DFT results

r²SCAN+rVV10 run on one Mn adatom on a single-layer h-BN sheet finished: shortest distance to an B atom at the most stable adsorption site = 3.68 Å, height above the topmost atom of the clean surface at the most stable adsorption site = 3.44 Å, Bader charge in the most favourable adsorption site = 0.05 e, absolute value of the Hirshfeld-projected spin moment on the adatom, most stable site = 5.02 μ_B